When orthorhombic ordered In$_{0.5}$Al$_{0.5}$As$_{0.25}$P$_{0.25}$Sb$_{0.5}$ (space group Pmm2, orthorhombic) is calculated with PBE0, the theoretical VBM–CBM gap is 1.43 eV.
When ScLuAl2Se6 (space group P21/c) is calculated with SevenNet-0 (machine-learned potential) (remark: without LO-TO splitting), the highest Γ-point phonon frequency is 326 cm^-1.
When tetragonal PbSnSeTe (space group P4/mmm, tetragonal) is calculated with GGA-PBEsol, the mass per unit volume is 7.390 g/cm^3, the average nearest-neighbor distance is 3.098 Å, the length of lattice vector a is 4.382 Å, the unit cell dimension c is 6.232 Å and the average distance from the Pb site to its 6 nearest neighbors is 3.104 Å.
We ran DFT-LDA on trigonal platinum disulfide (space group P$\bar{3}$m1, trigonal) and found that its minimum optical phonon frequency ω$_{min}$ at the Γ point (imaginary modes negative) is 290.6 cm^-1.